LDA gives Tl2YLaTe3S [Pm] (remark: doubtful: it includes the strain energy of another functional's geometry) an energy of mixing from LaYTl2S4 and LaYTl2Te4 in the P2/m structure of 20.59 meV/atom.